Computed values

harmonic transition-state theory on optB88-vdW//rev-vdW-DF2 run on CCCCC* → CCC* + C2* on Al-terminated γ-TiAl(110) (remark: the same calculation in rev-vdW-DF2 missed its lab check on barriers; the saddle has no imaginary mode on a rigid slab; the barrier may be too low, as DFT didn't follow the whole path) finished: log10(kf/s⁻¹) at 200 °C = 0.4, log10(kf/s⁻¹) at 300 °C = 2.7, log10(kf/s⁻¹) at 400 °C = 4.3, log10(k_rev/s⁻¹) at 300 °C, per site at unit coverages = 2.4
LAK on r²SCAN geometries run on low-density non-crystalline InGaZnO4 (mass density 5.53 g/cm³), Zn atom (bonded to 5 O at 1.91 to 2.16 Å), defect-free, melt-quenched sample 3 (remark: such values missed their lab check; a learned potential made the glass) finished: zinc-67 quadrupolar coupling C_Q = -9.2 MHz
ωB97X-D3(BJ) run on entrance-channel complex of the gas-phase RuF5 + AlCl3 → RuClF4 + AlCl2F exchange reaction, 2S + 1 = 4 (remark: spin-contaminated) finished: ΔS with respect to the free reactants at 298 K and 1 bar = -149.1 J/(mol K), F–Al distance for the extra bond between the two reactants = 1.88 Å, bond order (Mayer) of the additional F···Al bonding interaction between the reactants = 0.51, Hirshfeld partial charge summed over the first reactant's atoms = -0.12 e, Nα − Nβ on the first reactant fragment = 3.98
transition-state theory on r²SCAN+rVV10 run on amorphous SiO2 with 4.1 OH per nm², RuO4 adsorbed on a full inhibitor layer of trimethoxy(propyl)silane (bound by Si(nPr)(OMe)3 + H* → SiC5H13O2* + CH4O; 2.8 per nm²), 1.45 nm² cell, gas at 10 Pa (remark: not checked against measurements; one patch of a glass that a learned potential made; the slab has a lower form; with estimated vibrations) finished: log₁₀ of the equilibrium fractional surface coverage of the undissociated molecule at 250 °C, reactions excluded = -8.6
r2SCAN run on La-doped wurtzite Al0.75Sc0.25N with La on 4.17% of cation sites, unstressed single-domain crystal, disorder represented by a single Al34Sc12La2N48 quasirandom cell (remark: not checked against measurements) finished: e33 = 1.98 C m⁻², e31 = -0.66 C m⁻², e15 = -0.36 C m⁻², substrate-clamped piezoelectric coefficient (e31,f) = -1.61 C m⁻²
HISS run on missing O atom near the interface of amorphous HfO2 with amorphous InGa3Zn2O8, 0.9 Å from interface 2 in a-HfO2, coordinated by 2 Hf and 1 Zn, EF at the a-InGa3Zn2O8 VBM, chemical potential referenced to O2 molecules (remark: one site in one model; not converged with the cell's size; a lower structure may be missing; not checked against measurements) finished: E_f (q = +2) = -2.98 eV
binary-encounter-Bethe (BEB) theory on Hartree-Fock orbitals with an ωB97M-V threshold run on gaseous TaF2Cl2, name: dichlorodifluorotantalum (remark: not checked against measurements; Hartree-Fock's electronic state may differ from DFT's) finished: Maxwellian-averaged ionization rate coefficient at an electron temperature of 2 eV = 2.1e-16 m³/s, Maxwellian-averaged ionization rate coefficient at an electron temperature of 3 eV = 1.6e-15 m³/s, Maxwellian-averaged ionization rate coefficient at an electron temperature of 5 eV = 1.2e-14 m³/s, Maxwellian-averaged ionization rate coefficient at an electron temperature of 10 eV = 6.7e-14 m³/s
transition-state theory on HSE06-D3(BJ)//r²SCAN+rVV10 run on model native oxide of Cu: Cu2O(100), bridging OH coverage 5.6 per nm², reaction Ru(C6H6)(chd) → C12H13Ru* + H* (by C-H scission, and then H2O leaves to the gas, taking the surface's OH with it; Ru(C6H6)(chd) = (benzene)(1,3-cyclohexadiene)ruthenium), 1.43 nm² supercell, gas pressure 10 Pa (remark: not checked against measurements) finished: activation energy from the local Arrhenius slope for gaseous product desorption at 250 °C = 0.53 eV, 250 °C desorption rate constant of the gaseous product, as log10(k/s⁻¹) = 10.5
r²SCAN+rVV10 run on oxygen adatom on a single layer of InSe in vacuum, with no substrate finished: preferred charge state when the Fermi level lies at the middle of the band gap = 0.00 e
HISS + transition-state theory with a kT/h prefactor run on missing O atom near the interface of amorphous Al2O3 with amorphous InGa3Zn2O8, 4.9 Å into the amorphous InGa3Zn2O8 from interface 1, total charge +2, reaction: H in the O vacancy + H on a nearby anion → the vacancy + H2 (remark: one path at one site in one model; not checked against measurements) finished: lg(kf/s⁻¹), ZPE-corrected, at 125 °C = -2.0, lg(kf/s⁻¹), ZPE-corrected, at 400 °C = 4.3
scalar-relativistic r²SCAN run on an isolated pair of neutral Ge and Ta atoms, lowest electronic state found, classical scattering by the repulsive part of the potential, Ta striking Ge at rest, by laboratory energy (remark: not checked against measurements) finished: nuclear stopping cross-section εn at an incident energy of 349 eV = 648 eV Å², nuclear stopping cross-section εn at an incident energy of 1047 eV = 1250 eV Å², nuclear stopping cross-section εn at an incident energy of 3491 eV = 2360 eV Å², nuclear stopping cross-section εn at an incident energy of 10474 eV = 3990 eV Å²
PW6B95-D3(BJ)//ωB97X-D3(BJ) run on oxidative addition Rh(acac)(CO) (g) + CH3OH (g) → RhH(CH3O)(acac)(CO) (g), acac: acetylacetonate (remark: the same calculation in ωB97M-V missed its lab check on transition metals' reaction enthalpies; a species has a lower, rearranged form) finished: ΔH_rxn at 298 K = -21.6 kJ mol⁻¹
r²SCAN + T-matrix and Boltzmann transport run on cubic BAs (space group F-43m), H on As's site, neutral, H relaxed off the site, 1e20 defects/cm³ (remark: this method missed its lab check) finished: mean phonon-defect scattering rate at 1.5 THz (force-constant perturbation only) = 1.6 ns⁻¹, mean phonon-defect scattering rate at 2 THz (force-constant perturbation only) = 36 ns⁻¹, mean phonon-defect scattering rate at 3 THz (force-constant perturbation only) = 35 ns⁻¹, mean phonon-defect scattering rate at 4 THz (force-constant perturbation only) = 110 ns⁻¹, mean phonon-defect scattering rate at 6 THz (force-constant perturbation only) = 81 ns⁻¹, mean phonon-defect scattering rate at 8 THz (force-constant perturbation only) = 80 ns⁻¹
transition-state theory on rev-vdW-DF2//r²SCAN+rVV10 run on clean Si(001)-(2×1) apart from the reaction site, reaction F* + H* → HF(g) (recombinative desorption) at the two atoms of one dimer (Ge-F and Ge-H), 2.36 nm² supercell (remark: r2SCAN+rVV10 missed its lab check on barriers) finished: log10[k(400 °C)/s⁻¹] = 2.3, log10[k(600 °C)/s⁻¹] = 4.8, log10[k(800 °C)/s⁻¹] = 6.4, log10[k(1000 °C)/s⁻¹] = 7.5
PBEsol run on gallium-doped wurtzite ZnO (8.33% of the cation sites) with 4.17% compensating cation vacancies, no applied stress, one SQS realization with cell contents Zn42Ga4O48 (remark: the same calculation in r2SCAN+rVV10 missed its lab check; the gap is narrow, which makes responses unsure) finished: εxx^∞ (x ⊥ c) = 5.00, high-frequency dielectric constant parallel to the c axis = 5.07
ωB97M-V/SMD//B3LYP-D4 with 12 explicit outer waters run on aqueous half-reaction [Ru(HO2)2(H2O)4]²⁺ + e⁻ ⇌ [Ru(HO2)2(H2O)4]⁺, ligand, in any protonation state: peroxide (remark: the method's mean absolute error on like measurements is 0.19 V) finished: standard half-cell reduction potential versus SHE = 1.38 V
HISS run on O vacancy near the amorphous Al2O3/β-Ga2O3(-201) interface, 3.1 Å into the β-Ga2O3 from interface 2, at a site bonded to 3 Ga (remark: one site in one model; the same calculation in HSE06 missed its lab check) finished: ε(+2/0) − E_VBM(β-Ga2O3) = 4.13 eV
PBE0-D3(BJ) run on gas-phase reaction Ti(MeCp)F3 → Ti(MeCp)F2 + F finished: BDE_298 = 506.8 kJ mol⁻¹, ΔS_rxn at 298 K and 1 bar = 151 J/(mol K)
r²SCAN with semicore states run on amorphous In-Ga-Zn oxide (In:Ga:Zn = 1:1:2), O atom (bonded to 2 Ga and 1 Zn at 1.84 to 2.01 Å), defect-free, quenched sample 4 (remark: such values missed their lab check; a learned potential made the glass) finished: ¹⁷O QCC (C_Q) = 3.84 MHz
RPBE//rev-vdW-DF2 run on CHCHCCHCH(ads) on Cu(111) (remark: the same calculation in rev-vdW-DF2 missed its lab check) finished: ΔE_form (ref. CH4(g) and H2(g)) = 8.94 eV
RPBE//rev-vdW-DF2 run on loss of one H atom from adsorbed CH3OH to the Mo(110) surface, leaving CH2OH* and H*, at a fluorine precoverage of 10.7 atoms per nm², supercell area of 1.12 nm² (remark: the layer has a lower arrangement that the search missed; the barrier may be too high, as the path starts above the reactants' lowest state; counts from the reactant's rearranged layer; the top may be too high, as its layer is in a higher form than the reactant's) finished: ETS(covered) − ETS(clean), both relative to the gas phase = 0.73 eV
rev-vdW-DF2 on r²SCAN+rVV10 geometries run on OSG (SiCOH) with a Si-CH2-Si to Si-O-Si ratio of 1:3 (Si32C16O48H32 cell), reaction Si-O + H2O → Si-OH + H-O of one molecule with one Si-O bond, for one 1.63 Å Si–O bond chosen for its low-energy transition state, attacked Si coordinated by 4 O, leaving O by 2 Si, Si–O–Si angle 134° (remark: not checked against measurements; the glass is a bond-switching model) finished: pre-reaction complex (PRC) formation energy from the free gas molecule and the empty glass host = -0.50 eV
r²SCAN with semicore states run on amorphous In-Ga-Zn oxide (In:Ga:Zn = 3:1:2), O atom (bonded to 2 In and 2 Zn at 1.95 to 2.21 Å), defect-free, quenched sample 6 (remark: such values missed their lab check; a learned potential made the glass) finished: ¹⁷O QCC (C_Q) = 1.51 MHz
binary-encounter-Bethe (BEB) theory on Hartree-Fock orbitals with an ωB97M-V threshold run on gaseous Se(SiMe3), name: (trimethylsilyl)selenium (remark: not checked against measurements) finished: total electron-impact ionization cross section Q_ion(10 eV) = 0.238 Å², total electron-impact ionization cross section Q_ion(12 eV) = 0.939 Å², total electron-impact ionization cross section Q_ion(15 eV) = 2.67 Å², total electron-impact ionization cross section Q_ion(20 eV) = 6.52 Å², total electron-impact ionization cross section Q_ion(30 eV) = 11.6 Å², total electron-impact ionization cross section Q_ion(50 eV) = 15.4 Å²